| formula | system | functional | remark | result |
|---|---|---|---|---|
| aqueous equilibrium [MoOF(OH)3(H2O)]⁻ + HF ⇌ [MoOF2(OH)2]⁻ + 2 H2O | - | PBE0-D3(BJ)/SMD//B3LYP-D4 with no outer waters | not checked against measurements, and ωB97M-V/SMD's mean absolute error on binding constants is 9.3 log units | log10 of the equilibrium constant at 25 °C 10.4 |
| ligand-exchange equilibrium [TeO(OH)2(H2O)] + H2O2 ⇌ [Te(HO2)(OH)3] + H2O in water | ligand, in any protonation state: peroxide | DLPNO-CCSD(T)/CBS//B3LYP-D4 plus ωB97M-V/SMD solvation with no outer waters | not checked against measurements, and ωB97M-V/SMD's mean absolute error on binding constants is 9.3 log units | log10 of the equilibrium constant at 25 °C -1.2 |
| reaction of [Ge(OH)6]²⁻ with C9H7NO in water to give [Ge(C9H6NO)(OH)5]²⁻ and H2O | ligand, in any protonation state: 8-hydroxyquinolinate | LC-ωPBE-D3(BJ)/SMD//B3LYP-D4 with no outer waters | not checked against measurements, and ωB97M-V/SMD's mean absolute error on binding constants is 9.3 log units | log10 of the equilibrium constant at 25 °C -0.3 |
| the aqueous equilibrium [Si(C3H2O4)(OH)4]²⁻ + C3H4O4 ⇌ [Si(C3H2O4)2(OH)2]²⁻ + 2 H2O | ligand, in any protonation state: malonate | r2SCAN-D4/SMD//B3LYP-D4 with no outer waters | not checked against measurements, and ωB97M-V/SMD's mean absolute error on binding constants is 9.3 log units | log10 of the equilibrium constant at 25 °C 5.7 |
| aqueous equilibrium [TaO(OH)4(H2O)]⁻ + C2H4O3 ⇌ [Ta(C2H2O3)(OH)4]⁻ + 2 H2O | ligand, in any protonation state: glycolate | PBE0-D3(BJ)/SMD//B3LYP-D4 with no outer waters | not checked against measurements, and ωB97M-V/SMD's mean absolute error on binding constants is 9.3 log units | log10 of the equilibrium constant at 25 °C 11.9 |
| ligand exchange [MoO(OH)3(H2O)] + C6H8O7 → [MoO(C6H5O7)(H2O)2] + 2 H2O in water | ligand, in any protonation state: citrate | ωB97M-V/SMD//B3LYP-D4 with no outer waters | not checked against measurements, and ωB97M-V/SMD's mean absolute error on binding constants is 9.3 log units | log10 of the equilibrium constant at 25 °C 5.6; standard Gibbs energy of reaction at 25 °C -31.9 kJ/mol |
| reaction of [Hf(C2O4)2(OH)2(H2O)]²⁻ with C2H2O4 in water to give [Hf(C2O4)3(H2O)2]²⁻ and H2O | ligand, in any protonation state: oxalate | r2SCAN-D4/SMD//B3LYP-D4 with 12 explicit outer waters | not checked against measurements, and ωB97M-V/SMD's mean absolute error on binding constants is 2.5 log units | log10 of the equilibrium constant at 25 °C 11.4 |
| the aqueous equilibrium [Ge(C2H3O2)(OH)4]⁻ + C2H4O2 ⇌ [Ge(C2H3O2)2(OH)3]⁻ + H2O | ligand, in any protonation state: acetate | r2SCAN-D4/SMD//B3LYP-D4 with 12 explicit outer waters | not checked against measurements, and ωB97M-V/SMD's mean absolute error on binding constants is 2.5 log units | log10 of the equilibrium constant at 25 °C 0.1 |